Calculated properties

Crystal & Symmetry & System & Theory & Remark & Result \\
\hline
Ru3Ir2NiAl2 & P4/mmm, No. 123 & - & PBEsol+DMFT & - & calculated band gap 0.0 eV \\
Al4Si2SeS & P1, No. 1 & - & r2SCAN meta-GGA & doubtful & electron effective mass 0.29 electron masses \\
Sr2Ca4SeTe5 & C2/m, No. 12 & - & DFT (PBEsol) & - & calculated band gap 1.4 eV \\
FeAlPb & I4mm, No. 107 & - & r2SCAN meta-GGA & doubtful: two programs disagree under PBEsol & longitudinal speed of sound in a polycrystal 3.000 km/s; transverse speed of sound in a polycrystal 1.305 km/s; elastic Debye temperature 164.3 K \\
PbCd2HgSe4 & Ama2, No. 40 & - & PET-OMat-S (machine-learned potential) & - & transverse speed of sound in a polycrystal 1.075 km/s; elastic Debye temperature 113.6 K \\
ScInCS & P2/m & +0.5% uniaxial strain along [001] & r2SCAN meta-GGA & - & longest distance from S to its first shell of neighbours 2.808 Å; mean transverse strain -0.134 % \\
Ti6NiAl & Pm-3 & -1% biaxial strain in the (001) plane & r²SCAN+rVV10 & - & volume 15 Å³ per atom \\
La4CuAg5 & Amm2, No. 38 & - & r2SCAN meta-GGA & - & elastic Debye temperature 150.8 K \\
Fe3Ni5 & R-3m & +1.6% biaxial strain in the (0001) plane & DFT (PBEsol) & - & calculated band gap 0.0 eV \\
SrCuSeF & P4/nmm & - & DFT-LDA & - & shear modulus (Hill average) 33.22 GPa; Young's modulus (Hill average) 87.26 GPa; elastic constant C11 149.8 GPa; elastic constant C12 38.88 GPa; elastic constant C13 59.61 GPa \\
Sc5GaTe4 & I4/m, No. 87 & at a pressure of 0.5 GPa & PET-OMat-S (machine-learned potential) & - & volume 25 Å³ per atom \\
ZrSeTe & P3m1, No. 156 & - & r²SCAN+rVV10 & - & volume 28 Å³ per atom \\
Ag2HgGeS4 & I-42m, No. 121 & - & optPBE-vdW & - & volume 24 Å³ per atom \\
Sc2SbPO6 & R3m, No. 160 & - & r2SCAN meta-GGA & - & formation energy -2.7 eV per atom \\
Sc4ZrZn5 & P4/mmm, No. 123 & - & PET-OMAD-S (machine-learned potential) & - & formation energy -0.4 eV per atom \\
Pb3Zn3S2Se4 & Cm & - & DFT-LDA & doubtful: it includes the strain energy of another functional's geometry & formation energy -0.4 eV per atom \\
Sn8Si7C & R3m, No. 160 & - & MACE-MPA-0 (machine-learned potential) & - & formation energy 0.3 eV per atom \\
ScSe4 & P4/mcc, No. 124 & - & OFR2 & - & density of states within about 0.2 eV of the Fermi level 0.313 states/eV per atom \\
YNi2TaO6 & R3 & on the lattice of ScNi2TaO6 & r2SCAN meta-GGA & - & shear modulus (Hill average) 67.83 GPa; Young's modulus (Hill average) 183.6 GPa; elastic constant C11 312.7 GPa; elastic constant C12 189.1 GPa; elastic constant C13 160.5 GPa \\
TiRuPtZn & F-43m, No. 216 & - & DFT-LDA & - & density of states within about 0.4 eV of the Fermi level 0.217 states/eV per atom \\
Ge2H2Cl4 & P21/c, No. 14 & - & HSE06+BSE & - & binding energy of the lowest direct exciton 1.606 eV; energy of the lowest bright exciton 3.833 eV; refractive index at 589 nm with excitons 1.911 \\
PbH4 & C2/c, No. 15 & at a pressure of 2 GPa & rMS-RPBEl & - & calculated smallest direct gap 4.323 eV \\
Zn4Cu3 & I4/mmm & - & DFT (PBEsol) & - & volume 13 Å³ per atom \\
SrLa2Te2F4 & I4/mmm, No. 139 & - & OFR2 & - & electron effective mass 0.47 electron masses \\